DFT results

Q: What does r²SCAN+rVV10 give for cubic perovskite CsCaBr3?
A: The dNN(Ca–Br) is 2.83 angstrom and the dNN(Cs–Br) is 4.00 angstrom.

Task: estimate the r2SCAN result for SrMgAsF (#129).
Answer: dNN(Sr–F) 2.50 angstrom and dNN(Mg–As) 2.66 angstrom

Task: estimate the r²SCAN+U result for Sr3CoScO6 (#167).
Answer: dNN(Co–O) 1.96 angstrom, dNN(Sc–O) 2.13 angstrom and dNN(Sr–O) 2.50 angstrom

Q: What does r2SCAN give for Sr2InSbO6 (#14)?
A: The dNN(Sb–O) is 1.99 angstrom, the dNN(In–O) is 2.15 angstrom and the dNN(Sr–O) is 2.52 angstrom.

Q: What does r2SCAN give for Y2CF2 (P-3m1)?
A: The dNN(Y–F) is 2.38 angstrom and the dNN(Y–C) is 2.51 angstrom.

Q: What does r2SCAN give for SrAg2SiS4 (#23)?
A: The dNN(Si–S) is 2.13 angstrom, the dNN(Ag–S) is 2.51 angstrom and the dNN(Sr–S) is 3.15 angstrom.

Task: estimate the r²SCAN+U result for Mg3Fe2O7 (#36).
Answer: dNN(Fe–O) 1.84 angstrom and dNN(Mg–O) 2.01 angstrom

Q: What does r²SCAN+rVV10 give for Cs2SiAs2 (Ibam)?
A: The dNN(Si–As) is 2.39 angstrom and the dNN(Cs–As) is 3.58 angstrom.

Task: estimate the r2SCAN result for Pu3Si2 (#14).
Answer: Si–Si nearest-neighbor distance 2.41 angstrom and dNN(Pu–Si) 2.98 angstrom

Task: estimate the r2SCAN result for Nb2Se3 (#11).
Answer: dNN(Nb–Se) 2.51 angstrom

Q: What does r2SCAN give for BeCN2 (#119)?
A: The dNN(C–N) is 1.22 angstrom and the dNN(Be–N) is 1.75 angstrom.

Q: What does r²SCAN+U give for Ca4Fe9O17 (P1)?
A: The dNN(Fe–O) is 1.85 angstrom and the dNN(Ca–O) is 2.24 angstrom.